DFT results

## yttrium gallium sulfide (YGaS₃) (space group #40), S_Ga defect
HSE06 results
remark: further charges may be stable
(+3/+1) charge transition level above the VBM: 0.76 eV
(+3/+1) charge transition level below the CBM: 2.09 eV
(+1/0) charge transition level above the VBM: 0.94 eV
(+1/0) charge transition level below the CBM: 1.91 eV
(0/-1) charge transition level above the VBM: 1.03 eV
(0/-1) charge transition level below the CBM: 1.82 eV

## β-Si₃N₄ (space group #176), Ge_Si–O_N center
HSE06 results
remark: the host may rearrange around Ge_Si–O_N(-3); some electrons of Ge_Si–O_N(-3) may be the host's own; the host may rearrange around O_N(-1)
pair binding energy for Ge_Si⁻² + O_N⁻¹ → (Ge_Si–O_N)⁻³ (energy cost of separating the pair): 0.23 eV

## rutile GeO₂, As_Ge–N_O center
HSE06 results
remark: As_Ge–N_O(+6) may not be converged; the host may rearrange around As_Ge–N_O(+6); N_O(+5) can rearrange into a lower defect; N_O(+5) may not be converged; the host may rearrange around N_O(+5)
pair binding energy for As_Ge⁺¹ + N_O⁺⁵ → (As_Ge–N_O)⁺⁶ (energy cost of separating the pair): -0.76 eV

## rock salt SnSe (space group #225), (111) facet, outermost layer a half-occupied layer of Sn, subsurface Se
r2SCAN+rVV10 results
vertical relaxation of surface tin (negative towards the centre of the slab): -0.28 Å